monoclinic ScInGa₂O₆ in Cm, monoclinic / DFT (PBEsol) (remark: doubtful) / harmonic average of the effective mass of holes over crystal directions: 1.155 m_0
rhombohedral Al₂PAs in R3m, rhombohedral / revPBE / harmonic average of the effective mass of holes over crystal directions: 0.291 m_0
monoclinic Li₃GaAlInO₆ in Cm, monoclinic / DFT (PBE) / harmonic average of the effective mass of holes over crystal directions: 1.242 m_0 / alloy formation enthalpy from the C2/m parent compounds Li₃GaAl₂O₆ and Li₃GaIn₂O₆: 22.95 meV/atom
Sn2S3Se in Pm, sheet, 3 layers / DFT (LDA) / harmonic average of the effective mass of holes over crystal directions: 0.501 m_0
rhombohedral InAlO₃ in R32, rhombohedral / DFT (LDA) (remark: doubtful) / harmonic average of the effective mass of holes over crystal directions: 1.677 m_0
In4AlGaP2As4 in P1 / DFT (r2SCAN) / harmonic average of the effective mass of holes over crystal directions: 0.135 m_0 / alloy formation enthalpy from the Cm parent compounds In₂GaPAs₂ and In₂AlPAs₂: 0.427 meV/atom
orthorhombic Sn₂SiGeO₈ in Immm, orthorhombic / DFT (LDA) / harmonic average of the effective mass of holes over crystal directions: 1.606 m_0
Sc5InO9 in Cm / DFT (r2SCAN) / harmonic average of the effective mass of holes over crystal directions: 1.271 m_0
Ag2Bi2TeSCl4 in Amm2 / DFT (LDA) / harmonic average of the effective mass of holes over crystal directions: 0.943 m_0
rhombohedral Na₃LiBrCl₃ in R3m, rhombohedral / DFT (PBE) (remark: doubtful) / harmonic average of the effective mass of holes over crystal directions: 2.899 m_0
HfNI in R-3m, sheet, 1 layer / PBE+D3(BJ) / harmonic average of the effective mass of holes over crystal directions: 0.435 m_0
monoclinic WMoS₂Se₂ in Cm, monoclinic, atomically thin sheet, N = 3 layers / r2SCAN+D3(BJ) / harmonic average of the effective mass of holes over crystal directions: 1.112 m_0
tetragonal Ca₂ScVO₆ in I4/m, tetragonal / LAK (remark: doubtful) / harmonic average of the effective mass of holes over crystal directions: 2.439 m_0
orthorhombic B₄AlSb₂As₃ in Imm2, orthorhombic / DFT (PBE) / harmonic average of the effective mass of holes over crystal directions: 0.303 m_0 / alloy formation enthalpy from the Cm parent compounds B₄AlSb₅ and B₄AlAs₅: 51.44 meV/atom
rhombohedral Mg₂SSe in R3̄m, rhombohedral / DFT (PBEsol) / harmonic average of the effective mass of holes over crystal directions: 0.390 m_0
ZnCd3Se4 in I-42m, sheet, 3 layers / PBE+D3(BJ) / harmonic average of the effective mass of holes over crystal directions: 0.417 m_0
rhombohedral MgGeTi₂O₆ in R3, rhombohedral / TASK / harmonic average of the effective mass of holes over crystal directions: 3.698 m_0
ScAlIn2O6 in R3 / DFT (PBE) / harmonic average of the effective mass of holes over crystal directions: 1.671 m_0
monoclinic MoSSe in C2/m, monoclinic, atomically thin sheet, 1-layer slab / PBE+D3(BJ) / harmonic average of the effective mass of holes over crystal directions: 0.627 m_0
Sc4AlInN6 in Cmmm / vdW-DF-cx (remark: doubtful) / harmonic average of the effective mass of holes over crystal directions: 0.499 m_0
cubic Cd₈TeSe₆S in F4̄3m, cubic / DFT (PBE) / harmonic average of the effective mass of holes over crystal directions: 0.142 m_0 / alloy formation enthalpy from the P4̄3m parent compounds Cd₄Se₃S and Cd₄TeSe₃: 5.415 meV/atom
tetragonal YSc₂N₃ in I4/mmm, tetragonal / DFT (r2SCAN) / harmonic average of the effective mass of holes over crystal directions: 0.359 m_0 / shear modulus (VRH average): 146.9 GPa / E_Hill: 350.4 GPa / C11: 388.8 GPa / C12: 81.11 GPa
tetragonal ZnSn₃O₄ in I4mm, tetragonal, atomically thin sheet, N = 3 layers / r2SCAN+D3(BJ) / harmonic average of the effective mass of holes over crystal directions: 0.917 m_0
monoclinic SnPtS₄ in C2/m, monoclinic, atomically thin sheet, N = 2 layers / DFT (r2SCAN) / harmonic average of the effective mass of holes over crystal directions: 0.450 m_0
2H-MoTe₂ in P6₃/mmc, hexagonal / rev-vdW-DF2 / harmonic average of the effective mass of holes over crystal directions: 1.283 m_0
HfSnGeSiO8 in P-1 / DFT (LDA) / harmonic average of the effective mass of holes over crystal directions: 1.489 m_0 / alloy formation enthalpy from the C2/m parent compounds Sn₂GeSiO₈ and Hf₂GeSiO₈: 11.68 meV/atom
Al4AsP3 in P-43m / LAK / harmonic average of the effective mass of holes over crystal directions: 0.354 m_0 / shear modulus (VRH average): 54.09 GPa / E_Hill: 134.2 GPa / maximum phonon frequency at Γ (simulation cell): 431.9 1/cm / alloy formation enthalpy from the F4̄3m parent compounds AlP and AlAs: 7.644 meV/atom / Poisson's ratio (Voigt–Reuss–Hill average): 0.240
tetragonal HfZr₃O₈ in I4̄2m, tetragonal / GLLB-SC (remark: doubtful) / harmonic average of the effective mass of holes over crystal directions: 2.166 m_0
Ge2SSe in Pmc21, sheet, 1 layer / rVV10 / harmonic average of the effective mass of holes over crystal directions: 0.400 m_0
monoclinic Mg₂SnGeO₆ in Cm, monoclinic / DFT (PBEsol) (remark: doubtful: this method may have relaxed the cell to another structure than the given one) / harmonic average of the effective mass of holes over crystal directions: 1.077 m_0
monoclinic MgZnSi₂O₆ in Cm, monoclinic / DFT (PBEsol) (remark: doubtful) / harmonic average of the effective mass of holes over crystal directions: 1.742 m_0
triclinic Li₃AgMg₂C₄O₁₂ in P1, triclinic / DFT (PBEsol) (remark: doubtful) / harmonic average of the effective mass of holes over crystal directions: 7.394 m_0